ZnFeMoO₄ (Imma) | r2SCAN+U | net spin moment: 0.00 μ_B/atom
Cs₂CaTe₂ (Ibam) | DD-r2SCANH with spin-orbit coupling | theoretical band gap: 3.92 eV
NaCrF₃ (Cc) | hybrid DFT (HSE06) | theoretical minimum direct band gap: 3.49 eV
ZnIn2SnSb4 (I-42m) | hybrid DFT (HSE06) | theoretical band gap: 0.41 eV
Cs2LiCu3F12 (R-3m) | DFT (r2SCAN) | mean atomic volume: 14.4 Å^3/atom
B₄O₅F₂ (Cmc2₁) | DFT (r2SCAN) | mean atomic volume: 8.6 Å^3/atom
Li₅CuS₃ (Pm) | hybrid DFT (HSE06) | theoretical minimum direct band gap: 3.19 eV
CaCuHgF7 (R-3) | DFT (r2SCAN) | net spin moment: 0.00 μ_B/atom
ThFe2B2 (Fddd) | DFT (r2SCAN) | density: 9.56 g/cm^3 | energy relative to the most stable decomposition products: 72 meV per atom | cohesive energy: 5.79 eV/atom | Fermi-level density of states: 0.37 per eV per atom
cristobalite-like GeSe₂ (I4̄2d) | HSEsol | net spin moment: 0.00 μ_B/atom
AgTaCl₆ (R3̄) | DFT (r2SCAN) | density: 4.14 g/cm^3 | energy relative to the most stable decomposition products: 2 meV per atom | cohesive energy: 3.68 eV/atom
Cs2InBSe5 (Cc) | hybrid DFT (HSE06) | theoretical minimum direct band gap: 3.10 eV